Simulation summary

Within HSE06-D3(BJ)//r²SCAN+rVV10, the reaction Al(dmae)2* + F* → AlF(dmae)2(g) (dmae = 2-dimethylaminoethoxide) at the added Al atom (originally bonded to 5 F) on α-AlF$_3$(01-12) with one extra AlF$_3$ formula unit (surface area of 1.92 nm² per cell) (remark: not checked against measurements) is found to have an E$_{des}$(etch product) of 3.66 eV.
The reaction ZrBr4* → Zr vacancy + ZrBr4(g) at a top Zr atom (originally bonded to 6 F; already out on the surface, 6.4 Å from its lattice site) on fluorine-terminated m-ZrO$_2$(-111) with a F surface density of 18.0 nm⁻² (1.33 nm² supercell with the surface rebuilt) was studied in rev-vdW-DF2//r²SCAN+rVV10 (remark: not checked against measurements; a state may be metastable; the surface has many rebuilt forms, and lower ones may exist; the surface is metastable, as it has a lower form), where its E$_{des}$(etch product) equals 1.79 eV.